## NaAm(CO$_{3}$)$_{2}$ (space group Pmc2$_{1}$, #26)
r²SCAN results
number of electrons in occupied 6d states per Am atom: 1.1
occupied Am 6d band center relative to the valence band maximum: -5.39 eV
number of electrons in occupied 5f states per Am atom: 6.2
occupied Am 5f band center relative to the valence band maximum: -0.55 eV
number of electrons in occupied 2p states per C atom: 1.4
occupied C 2p band center relative to the valence band maximum: -7.35 eV

## CsNa2Sn2Cl7 (space group Imm2)
r2SCAN+rVV10 results
number of electrons in occupied 5p states per Cs atom: 6.0
occupied Cs 5p band center relative to the valence band maximum: -8.52 eV
number of electrons in occupied 5s states per Sn atom: 1.9
occupied Sn 5s band center relative to the valence band maximum: -5.48 eV
number of electrons in occupied 5p states per Sn atom: 1.4
number of electrons in occupied 3p states per Cl atom: 5.6

## MgScZr2N4 (space group Imma)
r²SCAN results
number of electrons in occupied 3d states per Sc atom: 1.5
mean energy of the filled scandium 3d states measured from the Fermi level: -4.01 eV
number of electrons in occupied 4d states per Zr atom: 2.2
mean energy of the filled zirconium 4d states measured from the Fermi level: -4.65 eV
number of electrons in occupied 2p states per N atom: 4.3
mean energy of the filled nitrogen 2p states measured from the Fermi level: -4.40 eV

## KNdPdO3 (space group C2/m)
r²SCAN results
number of electrons in occupied 3p states per K atom: 6.0
occupied K 3p band center relative to the valence band maximum: -13.04 eV
number of electrons in occupied 5d states per Nd atom: 1.3
occupied Nd 5d band center relative to the valence band maximum: -3.19 eV
number of electrons in occupied 4d states per Pd atom: 8.5
occupied Pd 4d band center relative to the valence band maximum: -2.46 eV

## TlNpO$_{4}$ (space group C2/c, #15)
r²SCAN results
number of electrons in occupied 6s states per Tl atom: 1.8
occupied Tl 6s band center relative to the valence band maximum: -2.33 eV
number of electrons in occupied 6p states per Tl atom: 0.5
occupied Tl 6p band center relative to the valence band maximum: -2.78 eV
number of electrons in occupied 6d states per Np atom: 1.7
occupied Np 6d band center relative to the valence band maximum: -3.40 eV

## Pd$_{8}$CuSb$_{2}$ (space group Immm, #71)
r²SCAN results
number of electrons in occupied 5p states per Sb atom: 3.2
mean energy of the filled antimony 5p states measured from the Fermi level: -4.73 eV

## NbVIr2Sn2 (space group Pm)
r²SCAN results
number of electrons in occupied 5s states per Sn atom: 1.4
occupied Sn 5s band center relative to the valence band maximum: -7.82 eV
number of electrons in occupied 5p states per Sn atom: 2.9
occupied Sn 5p band center relative to the valence band maximum: -3.00 eV

## NbMo$_{5}$ (space group C2/m, #12)
r²SCAN results
number of electrons in occupied 4d states per Nb atom: 4.2
mean energy of the filled niobium 4d states measured from the Fermi level: -2.61 eV
number of electrons in occupied 4d states per Mo atom: 5.2
mean energy of the filled molybdenum 4d states measured from the Fermi level: -2.73 eV